Simulation summary

HSE06 at r2SCAN's lattice predicts that the hydrogen-phosphorus pair (H_i–P_Si) in quartz (silica) [P3221] (charge 0, C1 symmetry) has a length of the defect's P-H bond of 1.402 Å.

r2SCAN meta-GGA predicts that P on Si's site next to interstitial H in zinc-blende SiGe [F-43m] (an ordered alloy, charge 0, C3v symmetry) (remark: may depend on the cell's size and k-points) has a length of the defect's P-H bond of 1.491 Å and a net spin magnetic moment of 0 μB.

r2SCAN+rVV10 gives a P atom (in HP; bonded to H, and to O and 2 Ir of the surface) of reacted PH3 (split into HP (on Ir and O), OH (with O from the slab, with no bond to the surface) and H (on Ir)) on Ir(111) surface with a 1/4 ML (2×2) oxygen overlayer in fcc hollow sites (coverage 0.98 per nm²) (remark: other products may be lower) a P–H bond length of 1.41 Å, an adsorbate–surface P–O bond length of 1.61 Å, a length of the shortest bond from phosphorus to surface iridium of 2.22 Å, a maximum P–Ir bond distance to the substrate of 2.26 Å and a vertical distance above the highest heavy atom of the adsorbate-free surface of 0.7 Å.